In-Ga-Zn oxide (amorphous, 1:2:1 metal atomic ratio), O atom (bonded to 1 In, 1 Ga and 1 Zn; 3.67 Å from the defect) at interstitial H (charge -1; as H on metal; nearest metals In at 1.7 Å, Ga at 2.5 Å, Ga at 3.1 Å, Ga at 3.1 Å and In at 3.2 Å) by HSE06 on r2SCAN geometries (remark: such values missed their lab check; a learned potential made the glass; usually not the lowest form at this charge) -> quadrupole coupling C_Q of ¹⁷O -5.01 MHz
amorphous Ga2O3, O atom (bonded to 3 Ga at 1.84 to 2.18 Å), defect-free quenched configuration #8 by HSE06 on r2SCAN geometries (remark: such values missed their lab check; a learned potential made the glass) -> quadrupole coupling C_Q of ¹⁷O 5.66 MHz
amorphous indium-zinc oxide (5:1 In:Zn), O atom (bonded to 4 In; 3.68 Å from the defect) at an O vacancy holding one H (charge -1; as H on metal; the missing O was bonded to 3 In; nearest metals In at 1.8 Å, In at 2.1 Å, In at 2.4 Å, In at 3.4 Å and In at 3.6 Å) by HSE06 on r2SCAN geometries (remark: such values missed their lab check; a learned potential made the glass; it may ionize in a larger cell; metals trap two of the electrons, and in HSE06 such forms are almost never as stable as charge +1) -> quadrupole coupling C_Q of ¹⁷O 1.48 MHz
In-Ga-Zn oxide (amorphous, 10:1:1 metal atomic ratio), O atom (bonded to 4 In; 3.83 Å from the defect) at an O vacancy holding one H (charge -1; as H on metal; the missing O was bonded to 3 In and 1 Ga; nearest metals In at 1.8 Å, Ga at 1.9 Å, In at 2.4 Å, In at 2.8 Å and In at 3.4 Å) by LAK on r2SCAN geometries (remark: such values missed their lab check; a learned potential made the glass; it may ionize in a larger cell; metals trap two of the electrons, and in HSE06 such forms are almost never as stable as charge +1) -> quadrupole coupling C_Q of ¹⁷O 3.41 MHz
amorphous Ga-Zn oxide (Ga:Zn = 1:5), O atom (bonded to 1 Ga and 3 Zn; 2.81 Å from the defect) at an O vacancy holding two H (charge 0; as two H on metals; the missing O was bonded to 4 Zn; nearest metals Zn at 2.0 Å, Zn at 2.1 Å, Zn at 2.4 Å, Zn at 2.8 Å and Zn at 2.9 Å) by r2SCAN meta-GGA (remark: such values missed their lab check; a learned potential made the glass; includes a lasting rearrangement of the glass) -> quadrupole coupling C_Q of ¹⁷O 4.06 MHz, field-gradient asymmetry η 0.76
amorphous Ga-Zn oxide (Ga:Zn = 5:1), O atom (bonded to 2 Ga and 1 Zn at 1.82 to 1.98 Å), defect-free, quenched sample 3 by r2SCAN meta-GGA (remark: such values missed their lab check; a learned potential made the glass) -> quadrupole coupling C_Q of ¹⁷O 6.05 MHz, field-gradient asymmetry η 0.53
amorphous indium-zinc oxide (1:5 In:Zn), O atom (bonded to 1 In and 3 Zn at 1.96 to 2.16 Å), defect-free quenched configuration #3 by r2SCAN meta-GGA (remark: such values missed their lab check; a learned potential made the glass) -> quadrupole coupling C_Q of ¹⁷O -2.32 MHz, field-gradient asymmetry η 0.59
In-Ga-Zn oxide (amorphous, 2:1:1 metal atomic ratio), O atom (bonded to 2 In and 1 Zn; 3.94 Å from the defect) at an O vacancy (charge +2; the missing O was bonded to 2 In and 1 Ga; nearest metals In at 2.0 Å, In at 2.3 Å, Ga at 2.5 Å, In at 3.1 Å and In at 3.4 Å) by LAK on r2SCAN geometries (remark: such values missed their lab check; a learned potential made the glass; includes a lasting rearrangement of the glass) -> quadrupole coupling C_Q of ¹⁷O 3.84 MHz
amorphous indium-zinc oxide (1:3 In:Zn), O atom (bonded to 1 In and 3 Zn; 3.43 Å from the defect) at an O vacancy holding one H (charge +1; as H on metal; the missing O was bonded to 1 In and 3 Zn; nearest metals Zn at 1.8 Å, Zn at 2.0 Å, In at 2.4 Å, Zn at 2.5 Å and Zn at 3.0 Å) by LAK on r2SCAN geometries (remark: such values missed their lab check; a learned potential made the glass) -> quadrupole coupling C_Q of ¹⁷O 3.18 MHz
amorphous indium-gallium oxide (1:5 In:Ga), O atom (bonded to 2 In and 1 Ga; to 1 In and 2 Ga without the defect; 2.41 Å from the defect) at an O vacancy (charge +2; the missing O was bonded to 1 In and 2 Ga; nearest metals Ga at 2.4 Å, Ga at 2.6 Å, In at 2.6 Å, In at 3.0 Å and Ga at 3.1 Å) by HSE06 on r2SCAN geometries (remark: such values missed their lab check; a learned potential made the glass; includes a lasting rearrangement of the glass) -> quadrupole coupling C_Q of ¹⁷O 5.17 MHz
amorphous indium-zinc oxide (2:1 In:Zn), O atom (bonded to 2 In and 1 Zn; 3.21 Å from the defect) at an O vacancy (charge +2; the missing O was bonded to 2 In and 1 Zn; nearest metals In at 2.4 Å, Zn at 2.6 Å, In at 2.8 Å, In at 3.0 Å and In at 3.1 Å) by r2SCAN meta-GGA (remark: such values missed their lab check; a learned potential made the glass) -> quadrupole coupling C_Q of ¹⁷O 4.35 MHz, field-gradient asymmetry η 0.36
amorphous Ga-Zn oxide (Ga:Zn = 1:1), O atom (bonded to 1 Ga and 2 Zn; to 1 Ga and 3 Zn without the defect; 2.85 Å from the defect) at an O vacancy holding one H (charge -1; as H on metal; the missing O was bonded to 1 Ga and 2 Zn; nearest metals Zn at 1.5 Å, Zn at 2.1 Å, Ga at 2.7 Å, Ga at 2.9 Å and Ga at 3.4 Å) by r2SCAN meta-GGA (remark: such values missed their lab check; a learned potential made the glass; metals trap two of the electrons) -> quadrupole coupling C_Q of ¹⁷O 4.81 MHz, field-gradient asymmetry η 0.41
amorphous gallium-zinc oxide (2:1 Ga:Zn), O atom (bonded to 3 Ga at 1.89 to 2.00 Å), defect-free quenched configuration #7 by HSE06 on r2SCAN geometries (remark: such values missed their lab check; a learned potential made the glass) -> quadrupole coupling C_Q of ¹⁷O 5.88 MHz
amorphous indium-zinc oxide (1:1 In:Zn), O atom (bonded to 3 In and 2 Zn; 3.99 Å from the defect) at interstitial H (charge +1; as a hydroxyl; nearest metals Zn at 2.5 Å, In at 2.6 Å, In at 2.6 Å, In at 2.7 Å and In at 3.1 Å) by LAK on r2SCAN geometries (remark: such values missed their lab check; a learned potential made the glass; includes a lasting rearrangement of the glass) -> quadrupole coupling C_Q of ¹⁷O 0.90 MHz
In-Ga-Zn oxide (amorphous, 3:2:1 metal atomic ratio), O atom (bonded to 3 In and 1 Zn; 2.29 Å from the defect) at interstitial H (charge +1; as a hydroxyl; nearest metals Zn at 2.3 Å, Ga at 2.4 Å, In at 2.6 Å, Ga at 3.0 Å and In at 3.0 Å) by LAK on r2SCAN geometries (remark: such values missed their lab check; a learned potential made the glass) -> quadrupole coupling C_Q of ¹⁷O 2.68 MHz
amorphous In2O3, O atom (of a hydroxyl; neighbours In at 2.32 Å (which has 6 O), In at 2.32 Å (5 O), In at 2.38 Å (5 O); H at 0.977 Å; 0.98 Å from the defect) at an O vacancy holding two H (charge +2; as one H on metal and a hydroxyl; the missing O was bonded to 4 In; nearest metals In at 2.1 Å, In at 2.1 Å, In at 2.4 Å, In at 2.6 Å and In at 3.5 Å) by HSE06 on r2SCAN geometries (remark: such values missed their lab check; a learned potential made the glass) -> quadrupole coupling C_Q of ¹⁷O -5.31 MHz, field-gradient asymmetry η 0.60